DFT results

NbHfO4 [I41md, #109]
functional: PBEsol+SOC
mean density of states in a window of roughly ±0.4 eV centred on EF: 0.512 states/eV per atom

PbSnC2Si8 [P1, #1]
functional: DFT-LDA
mean density of states in a window of roughly ±0.4 eV centred on EF: 0.151 states/eV per atom

NaLaVO4 [P4/nmm]
functional: PBEsol+SOC
remark: not the ground state
mean density of states in a window of roughly ±0.4 eV centred on EF: 0.429 states/eV per atom
maximum site-projected spin moment: 0.740 Bohr magnetons
maximum absolute m_orb over all atomic sites: 0.041 Bohr magnetons

PtPd5Ge3 [Amm2, #38]
functional: r²SCAN+rVV10
mean density of states in a window of roughly ±0.4 eV centred on EF: 0.229 states/eV per atom

AlAu [P4/nmm, #129]
functional: r2SCAN meta-GGA
mean density of states in a window of roughly ±0.4 eV centred on EF: 0.263 states/eV per atom

TaCo2Al2 [Fmmm]
functional: rVV10+SOC
mean density of states in a window of roughly ±0.4 eV centred on EF: 0.823 states/eV per atom
maximum site-projected spin moment: 1.362 Bohr magnetons
maximum absolute m_orb over all atomic sites: 0.047 Bohr magnetons

GaAu2Mg2 [C2/m, #12]
functional: r²SCAN+rVV10
mean density of states in a window of roughly ±0.4 eV centred on EF: 0.264 states/eV per atom

Y3GeTeSe [C2, #5]
functional: r2SCAN meta-GGA
mean density of states in a window of roughly ±0.4 eV centred on EF: 0.313 states/eV per atom
frequency of the highest optical mode at Γ in the computed cell: 212.7 cm-1
energy relative to the composition-weighted average of Y3GeTe2 and Y3GeSe2 in their Immm forms: 19.24 meV/atom

PtMn3As [P-4m2, #115]
functional: PBEsol+SOC
mean density of states in a window of roughly ±0.4 eV centred on EF: 0.792 states/eV per atom
maximum site-projected spin moment: 3.247 Bohr magnetons
maximum absolute m_orb over all atomic sites: 0.024 Bohr magnetons

GaIn3Sb2As6 [P3m1, #156]
functional: DFT (PBEsol)
mean density of states in a window of roughly ±0.4 eV centred on EF: 0.169 states/eV per atom

PdNi3 [Fmmm, #69]
functional: HSE06 hybrid DFT
remark: doubtful: the run may have ended in a false, metastable or unconverged electronic or spin state
mean density of states in a window of roughly ±0.4 eV centred on EF: 0.442 states/eV per atom
spin polarization near the Fermi level: -54.37 %

Al2NiY [P4/mmm, #123]
functional: DFT-LDA
mean density of states in a window of roughly ±0.4 eV centred on EF: 0.634 states/eV per atom

Ge7Sb [R3m, #160]
functional: DFT-LDA
remark: doubtful
mean density of states in a window of roughly ±0.4 eV centred on EF: 0.597 states/eV per atom

V2TiC2 [C2/m, #12]
functional: HSE06 hybrid DFT
mean density of states in a window of roughly ±0.4 eV centred on EF: 0.295 states/eV per atom

CoGe2 [Cmce], +3% biaxial strain in the (100) plane, other dimensions held
functional: r2SCAN meta-GGA
mean density of states in a window of roughly ±0.4 eV centred on EF: 0.459 states/eV per atom
energy relative to the unstrained structure: 25.25 meV/atom
average in-plane stress (σxx + σyy)/2 (tensile > 0): 8.773 GPa

SnZr8Ge3 [I4mm, #107]
functional: HSE12s
mean density of states in a window of roughly ±0.4 eV centred on EF: 0.625 states/eV per atom
energy relative to the composition-weighted average of Zr2Ge and Zr2Sn in their P4/nmm forms: 17.97 meV/atom